Within HISS, SrAgBi (P63mc) is found to have a calculated minimum direct band gap of 0.461 eV.